Computed values

Compound	Space group	Case	Theory	Remark	Result
amorphous HfO2 with 6.7×10¹⁴ OH/cm²	-	reaction O-H* + O-HfCl3* → (O)2HfCl2* + HCl (later ligand exchange; following O-H* + HfCl4 → O-HfCl3* + HCl; the grafted Hf is bonded to one O and one OH of the surface), A = 1.19 nm² per surface cell	ωB97M-V//r²SCAN+rVV10	not checked against measurements; may be largely strain; one patch of a glass that a learned potential made	reaction energy (to the separated products) 1.19 eV; reaction energy (to the adsorbed products, before desorption) 0.80 eV; desorption energy of the gaseous product 0.39 eV
rhodium (Rh)	Fm-3m	cleavage along a (111) plane doped with Pb at Rh sites, 4.0 Pb atoms/nm² (1 per 4 primitive surface cells), charge-neutral supercell, cleaved between atomic layers 2.19 Å apart	DFT (r2SCAN)	this method missed its lab check; r2SCAN probably overstates the clean faces' magnetism	change in the relaxed work of separation per Pb atom (its segregation energy from the crystal to the new surface, negative if it embrittles) -2.27 eV; relative change in the relaxed work of separation (from the pure crystal's) -32.0 %
Co	P63/mmc	free-standing 0.79 nm thick (0001) film, 4 atomic layers, with 9.6 Cl atoms/nm² adsorbed in an ordered layer on the top face	DFT-PBEsol	-	relaxed interlayer spacing (layers 1 and 2 from the top) 1.929 Å; relaxed interlayer spacing (layers 2 and 3 from the top) 2.023 Å; relaxed interlayer spacing (layers 3 and 4 from the top) 1.921 Å
h-BN	P63/mmc	Al on B's site next to Be on B's site, at the measured lattice, charge 0, spin 1/2, about C1 symmetry, nucleus: Be with 3 N at 1.54 to 1.59 Å, part of the defect, 1.59 Å from the atom with the most spin	hybrid DFT (HSE06)	-	principal ⁹Be hyperfine value (smallest in size) 1.68 MHz; principal ⁹Be hyperfine value (middle in size) 6.42 MHz; principal ⁹Be hyperfine value (largest in size) 7.12 MHz
Si atom adsorbed on the surface of a freestanding 1T-PtSe2 monolayer	-	-	r²SCAN+rVV10 with spin–orbit coupling	the same atoms are lower as another defect; such values missed their lab check	transition level above valence band (+2/+1) -0.91 eV; transition level below conduction band (+2/+1) 2.30 eV; transition level relative to the vacuum level (+2/+1) -6.66 eV; transition level above valence band (+1/0) -0.25 eV; transition level below conduction band (+1/0) 1.64 eV; transition level relative to the vacuum level (+1/0) -6.00 eV
otherwise H-covered GaN(0001)	-	reaction GeH4(g) + NH2* → NH(GeH3)* + H2(g) (exchange with a surface group; the two bonds swap partners) at a surface Ga atom, H on three top atoms in four, a neighbouring Ga bears H, 1.05 nm² cell	rev-vdW-DF2//r²SCAN+rVV10	not checked against measurements; the surface rearranged as it relaxed	activation barrier (from an intermediate) 1.26 eV; transition-state energy (relative to the separated reactants) 0.09 eV; reverse barrier (from an intermediate) 1.07 eV
monoclinic ZrO2	P21/c	N on O's site next to interstitial F, charge -1, spin 1/2, on the O site with 3 Zr at a mean 2.09 Å, about C1 symmetry, nucleus: F with 1 N at 2.16 Å, 3 Zr at 2.23 to 2.54 Å and 3 O at 2.36 to 2.47 Å, part of the defect, 2.16 Å from the atom with the most spin	r²SCAN on HSE06 geometries	this charge is never the stable one	net spin on the atom (in its Voronoi cell) 0.083 electrons
Si(100)-(2×1) with one NH2 and one H coadsorbed on each dimer in a non-alternating arrangement along the row	-	I atom (bonded to Si; accepting an H bond from N) of intact adsorbed SiH2I2, surface coverage 0.85 nm⁻²	r²SCAN+rVV10	at best metastable, as a reacted form is lower	bond length I-Si 2.64 Å; hydrogen-bond length from H to its acceptor (accepted from N) 2.84 Å; height above the adsorbate-free surface's top heavy atom 2.8 Å
(101) surface of α-cristobalite SiO2 with a single-silanol density of 4.9 nm⁻²	-	etch step (*O)SiF3 + H2O(g) + H2O(g) → *OH + H2O(g) + SiF3(OH)(g) (H2O breaking the last Si-O back bond, with a second H2O as the proton's relay; once the site has reacted with 2 HF), simulation cell of 1.63 nm²	HSE06-D3(BJ)//r²SCAN+rVV10	-	theoretical gap of the thin slab with its surface states (before the step) 7.73 eV; highest occupied level of the slab (before the step, relative to vacuum) -9.20 eV; lowest unoccupied level of the slab (before the step, relative to vacuum) -1.47 eV; theoretical gap of the thin slab with its surface states (after the step, with any gaseous product gone) 7.70 eV; highest occupied level of the slab (after the step, with any gaseous product gone, relative to vacuum) -9.10 eV; lowest unoccupied level of the slab (after the step, with any gaseous product gone, relative to vacuum) -1.39 eV
α-Al2O3	R-3c	Cl on O's site next to interstitial O, charge 0, spin 1/2, about C1 symmetry, nucleus: O with 4 Al at 1.78 to 2.03 Å, 2.2 Å from the atom with the most spin	r²SCAN on HSE06 geometries	this charge is never the stable one; in a test radical the isotropic part was over 25% off the all-electron value	isotropic ¹⁷O hyperfine coupling a -26.1 MHz; axial ¹⁷O hyperfine coupling b (A∥ = a + 2b) -6.69 MHz
wurtzite aluminum nitride	-	Li atom occupying an Al lattice site neighboring a Sc atom occupying an Al lattice site, charge 0, spin 1, about Cs symmetry, nucleus: Al with 4 N at 1.87 to 1.89 Å, 1.89 Å from the atom with the most spin, mean of 2 alike	hybrid DFT (HSE06)	-	quadrupole coupling eQVzz/h of ²⁷Al 3.64 MHz; field-gradient asymmetry η 0.65; net spin on the atom (in its Voronoi cell) -0.002 electrons; net s spin on the atom (in its PAW sphere) -0.003 electrons; net p spin on the atom (in its PAW sphere) -0.005 electrons; net d spin on the atom (in its PAW sphere) 0.004 electrons
4H-SiC(0001) fully terminated by H on the top-layer Si atoms, one per atom	-	reaction Si-H* + ZnEt2 → Si-ZnEt* + C2H6 (ligand exchange on a hydrogen-ended surface), in-plane supercell area of 0.98 nm²	transition-state theory on rev-vdW-DF2//r²SCAN+rVV10	not checked against measurements; on the hexagonally stacked one of this polytype's two terraces	log10 of the rate of crossing the barrier in s⁻¹ (from the gas at 1 Torr, per free site, 100 °C) -16.4; log10 of the rate of crossing the barrier in s⁻¹ (from the gas at 1 Torr, per free site, 200 °C) -12.7; log10 of the rate of crossing the barrier in s⁻¹ (from the gas at 1 Torr, per free site, 300 °C) -10.2; log10 of the rate of crossing the barrier in s⁻¹ (from the gas at 1 Torr, per free site, 400 °C) -8.4; log10 of the rate constant of crossing the barrier in s⁻¹ (from the adsorbed state, 100 °C) -9.4; log10 of the rate constant of crossing the barrier in s⁻¹ (from the adsorbed state, 200 °C) -4.7
O-site N near the a-Al2O3/a-InGaZnO4 interface	-	mixed Ga/In/Zn coordination (1/2/1), 2.7 Å inside a-InGaZnO4 from interface 2	hybrid DFT (HSE06)	one site in one model; the glass itself may hold the carrier; the defect moves or rebonds away from this site; includes a wider rearrangement of the stack; not converged with the cell's size; an unsure charge correction; this method missed its lab check; includes rebonding	mass-weighted displacement ΔQ between the charge states (+4/-1) 44.6 amu^½ Å
dimolybdenum carbide (Mo2C)	Pbcn	vacancy-mediated Zr diffusion, replacing molybdenum, paired with a molybdenum vacancy, with a < c < b	DFT (r2SCAN)	not checked against measurements; activation energies built on it missed their lab check	migration barrier (within the (010) plane) 2.60 eV; upper bound on the migration barrier (in all three dimensions) 2.67 eV; top of the highest hop in which the guest moves (above the lowest guest-vacancy pair) 1.63 eV
wurtzite-type GaN with chromium substituted on 8.33% of the cation sites	-	stress-free, Ga44Cr4N48 SQS supercell, one configuration, monodomain	hybrid DFT (HSE06)	the same calculation in r2SCAN+rVV10 missed its lab check	piezoelectric constant d33 3.4 pm/V; piezoelectric constant d31 -1.7 pm/V; piezoelectric constant d15 -2.6 pm/V; piezoelectric constant d33,f of a clamped film (along c) 2.29 pm/V
titanium dioxide (TiO2)	P42/mnm	rutile-type structure, uniaxial tension along [001], other stresses relaxed	DFT (r2SCAN)	past the first instability in r2SCAN	shortest Ti-O distance (among the unstrained crystal's neighbours, at the highest stress) 1.82 Å; longest Ti-O distance (among the unstrained crystal's neighbours, at the highest stress) 2.32 Å
Si0.5Ge0.5(100)(2×1) with one Cl per dimer atom	-	etch step (*Ge)2SiCl2 + Cl(g) → (*Ge)SiCl3 + *Ge• (Cl• breaking the Si-Ge back bond, from the Si side; once the site has reacted with 1 Cl2), one Si at the site coordinated before the step to Cl at 2.03 and 2.09 Å and Ge at 2.37 and 2.43 Å, 1.22 nm² simulation cell	HSE06-D3(BJ)//r²SCAN+rVV10 with a ωB97M-V cluster correction	r2SCAN+rVV10 missed its lab check on barriers; a higher saddle may lie on the way; includes the strain of a crowded layer; one random arrangement of the alloy; semilocal DFT tends to lower or remove radicals' barriers; the path was followed in a higher electronic state; the saddle covers only a later part of the step; the saddle may be that of another motion; without the halogen atom's spin-orbit coupling	transition-state energy (relative to the separated reactants) -0.14 eV
(10-14) MgCl2	-	ligand transfer Cl* + CH3COOH → CH3COO* + HCl, which hands CH3COO to a top Mg atom (originally bonded to 5 Cl), surface area of 1.56 nm² per cell	r²SCAN+rVV10	-	length of the new O-Mg bond in the product 1.92 Å
formation of Mo(s), C6H6(g), 6 HCN(g) and 6 H2(g) from Mo(C6H6)2(g) and 3 N2H4(g)	-	-	optB88-vdW//rev-vdW-DF2	this method missed its lab check, putting depositions too far uphill	electronic reaction energy 5.08 eV; reaction free energy with each gas at 1 bar (200 °C) -2.87 eV; reaction free energy with each gas at 1 bar (300 °C) -4.18 eV; reaction free energy with each gas at 1 bar (400 °C) -5.50 eV
a-Ga-Zn-O (cation ratio Ga:Zn = 2:1)	-	Ga atom (with a share of the trapped electrons; neighbours O at 1.85, 1.92 and 1.97 Å; nearest metal Ga at 2.37 Å; 1.68 Å from the defect) at an O vacancy (charge 0; the missing O was bonded to 3 Ga; nearest metals Ga at 1.6 Å, Ga at 1.7 Å, Zn at 3.4 Å, Zn at 3.4 Å and Ga at 3.5 Å)	LAK ΔSCF on r²SCAN geometries	not checked against measurements; a learned potential made the glass; includes a lasting rearrangement of the glass	core-level Ga 2p binding-energy shift (relative to its element's mean in the defect-free film) -0.20 eV
F-transfer step from adsorbed Al(CH3)F2 to the Pt(111) surface, Al(CH3)F2* → Al(CH3)F* + F*	-	-	harmonic transition-state theory on rev-vdW-DF2	this method missed its lab check on barriers	log10 of the reaction probability per collision from the gas (300 °C) -2.0
B1 lead selenide	-	C atom occupying a Pb lattice site	r²SCAN+rVV10	-	distance from the C atom to its nearest neighbour, Se (charge +2) 1.86 Å; displacement of the C atom from the lattice site (charge +2) 1.43 Å; distance from the C atom to its nearest neighbour, Se (charge +1) 1.90 Å; displacement of the C atom from the lattice site (charge +1) 1.27 Å
heavily doped InGaZnO4 (R3m) in which 1.4×10²¹ rhenium atoms per cm³ replace 11.1% of the gallium atoms	-	non-SOC calculation, crystal with distinct Ga and Zn layers, ordered array of charge-neutral dopants, local symmetry C_s, undoped lattice constants from r2SCAN	LAK on r²SCAN geometries	not checked against measurements; another form is close in energy, and other methods may prefer it	theoretical mean energy of the majority-spin impurity band in the gap (above the valence band edge) 1.31 eV; theoretical bottom of the majority-spin impurity band in the gap (above the valence band edge) 1.07 eV; theoretical top of the majority-spin impurity band in the gap (above the valence band edge) 1.49 eV; filling of the majority-spin impurity band in the gap 100 %; share on Re of the majority-spin impurity band in the gap 64 %; share on Re's neighbors of the majority-spin impurity band in the gap 22 %
SiCl2OC(CH3)(CHC(CH3)(O)) adsorbed on Sc/Si-terminated ScSi(010) (axes c < a < b)	-	-	rev-vdW-DF2	-	shortest bond from adsorbate C to surface Sc 2.36 Å; shortest bond from adsorbate O to surface Sc 2.02 Å; shortest bond from adsorbate H to surface Sc 2.27 Å; shortest bond from adsorbate Si to surface Sc 2.76 Å; shortest bond from adsorbate Cl to surface Sc 2.60 Å; longest C-C bond length within the adsorbate 1.51 Å